Calculated properties

HSE06@PBE gives a nanosheet of ordered In₀.₅Ga₀.₅S (remark: doubtful) an E_vac − E_VBM of 6.88 eV.

DFT (PBEsol) gives the (1 0 0) surface plane of strontium titanium tin oxide Sr₂TiSnO₆ [I4/m, tetragonal] (8.4 Å thick layer) a surface formation energy of 1.15 J m-2.

DFT (PBE) gives a (0001) slab of Co (around 14 angstroms thick, outermost cobalt swapped out for palladium) an electronic density of states near the Fermi level (within about 0.2 eV) of 0.990 states/eV per atom, a spin polarization near E_F of -63.74 % and a highest spin magnetic moment among all atomic sites of 1.773 μ_B.

r2SCAN meta-GGA gives Mn substituting for Cu (next to 2 Ag, 6 Cu and 4 Pt) in PtAgCu2 [Pmm2] (6.25% Mn) an electronic density of states near the Fermi level (within about 0.4 eV) of 0.349 states/eV per atom, a spin polarization near E_F of -0.28 %, a total magnetization of the cell of 4.583 μ_B and a highest spin magnetic moment among all atomic sites of 4.047 μ_B.